DFT results

According to r²SCAN+rVV10, C6H10CuN8O6 (space group P-1, No. 2) has a 2p orbital population per N atom (occupied states) of 3.6, an occupied N 2p band centre relative to the VBM of -5.59 eV, a 1s orbital population per H atom (occupied states) of 0.4 and an occupied H 1s band centre relative to the VBM of -7.80 eV.
At the r2SCAN meta-GGA level, Hf2CuB2 (space group Cmmm, No. 65) shows a 5d orbital population per Hf atom (occupied states) of 3.1, a Hf 5d-band center vs. EF (occupied states) of -2.62 eV, a 3d orbital population per Cu atom (occupied states) of 9.6, a Cu 3d-band center vs. EF (occupied states) of -3.28 eV, a 2p orbital population per B atom (occupied states) of 2.6 and a B 2p-band center vs. EF (occupied states) of -3.93 eV.